Simulation summary

B11 AuTi (space group P4/nmm, no. 129), +0.8% uniaxial strain along [001] / r²SCAN / average transverse strain: -0.298 %
NiCoGeSi$_3$ (space group R3m, no. 160), -0.8% uniaxial strain along [0001] / r²SCAN / average transverse strain: 0.199 %
Si3Ge2Sn (space group I-4m2), -2.4% uniaxial strain along [001] / r²SCAN / average transverse strain: 0.696 %
Sc$_3$S$_2$ (space group R-3m, no. 166), -1.2% uniaxial strain along [0001] / r²SCAN / average transverse strain: 0.387 %
α-B, +1.5% uniaxial strain along [11-20] / r²SCAN / average transverse strain: -0.235 %
AlAgZr (space group P-6m2, no. 187), +1.5% uniaxial strain along [0001] / r²SCAN / average transverse strain: -0.430 %
SnPt2S4Se2 (space group P3m1), +3% uniaxial strain along [1-100] / r2SCAN+D3(BJ) / average transverse strain: -1.275 %
ordered Sr$_{0.75}$Ca$_{0.25}$Br$_2$ (space group I4/mmm, no. 139), +1.5% uniaxial strain along [001] / HSE06 / average transverse strain: -0.253 %
PtSnS$_4$ (space group P-3m1, no. 164), +1.5% uniaxial strain along [1-100] / r2SCAN+D3(BJ) / average transverse strain: -0.542 %
layered hexagonal MoMgN$_2$, -1% uniaxial strain along [0001] / r²SCAN / average transverse strain: 0.123 %
ZnBeSe$_2$ (space group P3m1, no. 156), -4.5% uniaxial strain along [0001] / r²SCAN / average transverse strain: 1.069 %
K₂BaSnI₆ (space group R3), -0.8% uniaxial strain along [11-20] / HSE06 / average transverse strain: 0.320 %
TaP (space group I4$_1$md, no. 109), -2.4% uniaxial strain along [110] / r²SCAN / average transverse strain: 0.600 %
AgBaP (space group P-6m2, no. 187), -3% uniaxial strain along [0001] / HSE06 / average transverse strain: 0.437 %
NiPdGe (space group P4/nmm, no. 129), -1% uniaxial strain along [001] / r²SCAN / average transverse strain: 0.363 %
AlGaPAs (space group R3m, no. 160), -1% uniaxial strain along [0001] / r²SCAN / average transverse strain: 0.195 %